At the DFT (r2SCAN) level, Gd3GaO (Pm-3m, cubic) shows an electrons per atom (filled shells, Ga 4p) of 2.4, a band centre from the Fermi level (filled shells, Ga 4p) of -1.85 eV, an electrons per atom (filled shells, O 2p) of 4.8 and a band centre from the Fermi level (filled shells, O 2p) of -6.46 eV.